DFT results

InGaZnO4 (space group R3m) doped with 1.4×10²¹ cm⁻³ Hf on 11.1% of the Zn sites, crystalline, separate Ga and Zn layers, periodic dopants (q = 0), undoped r2SCAN cell, w/o SOC
functional: LAK on r2SCAN geometries
remark: not checked against measurements
rigid-band EF − E_CBM of the pure host at equal electron concentration: 1.848 eV
rigid-band density of states at the Fermi level of the undoped host at the same electron concentration: 3.1e+21 per eV per cm³

P-4m2 phase of Si3Ge with 1.5×10²¹ phosphorus atoms per cubic centimeter filling 12.5% of the germanium lattice positions, ordered alloy, periodically repeated neutral dopants, lattice constants fixed at the undoped r2SCAN values, no SOC
functional: r2SCAN
remark: not checked against measurements
rigid-band EF − E_CBM of the pure host at equal electron concentration: 0.539 eV
rigid-band density of states at the Fermi level of the undoped host at the same electron concentration: 7e+21 per eV per cm³

hexagonal GaN (P63mc) in which Sn substitutes for 1.39% of the Ga (dopant concentration 6.1×10²⁰ cm⁻³), regularly spaced neutral dopants, constrained to the pristine r2SCAN cell, no SO coupling
functional: TASK on r2SCAN geometries
remark: not checked against measurements
electron Fermi energy (EF − Ec) with the donors replaced by host atoms and their electrons compensated by jellium: 0.947 eV

SiGe (space group F-43m) doped with 3.7×10²⁰ cm⁻³ P occupying 1.56% of the Si sublattice, ordered alloy, periodically repeated neutral dopants, lattice constants fixed at the undoped r2SCAN values, no SOC
functional: LAK on r2SCAN geometries
remark: not checked against measurements
rigid-band EF − E_CBM of the pure host at equal electron concentration: 0.145 eV
rigid-band density of states at the Fermi level of the undoped host at the same electron concentration: 3.9e+21 per eV per cm³